Calculated properties

Calculations on In2Ba3O6 [I4/mmm] with r²SCAN yield an rms vibrational amplitude of barium along a single axis at T = 0 K of 0.037 Å, an rms vibrational amplitude of indium along a single axis at T = 0 K of 0.033 Å and an rms vibrational amplitude of oxygen along a single axis at T = 0 K of 0.068 Å. With r²SCAN, we obtain for KCaBe2B2O6F [P-31c] an rms vibrational amplitude of potassium along a single axis at T = 0 K of 0.055 Å, an rms vibrational amplitude of calcium along a single axis at T = 0 K of 0.048 Å, an rms vibrational amplitude of beryllium along a single axis at T = 0 K of 0.060 Å, an rms vibrational amplitude of boron along a single axis at T = 0 K of 0.052 Å, an rms vibrational amplitude of oxygen along a single axis at T = 0 K of 0.057 Å and an rms vibrational amplitude of fluorine along a single axis at T = 0 K of 0.064 Å. Calculations on Hf8C5N3 [R-3m] with r²SCAN yield an rms vibrational amplitude of hafnium along a single axis at T = 0 K of 0.026 Å, an rms vibrational amplitude of carbon along a single axis at T = 0 K of 0.050 Å and an rms vibrational amplitude of nitrogen along a single axis at T = 0 K of 0.051 Å. Calculations on MnYGe [Pnma] with r²SCAN yield an rms vibrational amplitude of yttrium along a single axis at T = 0 K of 0.038 Å, an rms vibrational amplitude of manganese along a single axis at T = 0 K of 0.046 Å and an rms vibrational amplitude of germanium along a single axis at T = 0 K of 0.041 Å. Calculations on Li2VSiO5 [P4/nmm] with r2SCAN+U yield an rms vibrational amplitude of lithium along a single axis at T = 0 K of 0.096 Å, an rms vibrational amplitude of vanadium along a single axis at T = 0 K of 0.038 Å, an rms vibrational amplitude of silicon along a single axis at T = 0 K of 0.040 Å and an rms vibrational amplitude of oxygen along a single axis at T = 0 K of 0.058 Å. With r2SCAN+rVV10, we obtain for GaPt3O8 [R-3m] an rms vibrational amplitude of platinum along a single axis at T = 0 K of 0.027 Å, an rms vibrational amplitude of gallium along a single axis at T = 0 K of 0.042 Å and an rms vibrational amplitude of oxygen along a single axis at T = 0 K of 0.051 Å. Calculations on Pt2YB [P6222] with r²SCAN yield an rms vibrational amplitude of yttrium along a single axis at T = 0 K of 0.037 Å, an rms vibrational amplitude of platinum along a single axis at T = 0 K of 0.031 Å and an rms vibrational amplitude of boron along a single axis at T = 0 K of 0.058 Å. Calculations on MnNbGe [P-62m] with r²SCAN yield an rms vibrational amplitude of niobium along a single axis at T = 0 K of 0.034 Å, an rms vibrational amplitude of manganese along a single axis at T = 0 K of 0.041 Å and an rms vibrational amplitude of germanium along a single axis at T = 0 K of 0.037 Å.